When chalcopyrite MgSnP2 (+2.4% [110] uniaxial strain) is calculated with PBEsol (remark: doubtful), the static dielectric constant is 12.2. When rhombohedral ScTl2InCl6 [R3] (-3% [1-100] uniaxial strain) is calculated with PBEsol, the static dielectric constant is 14.2.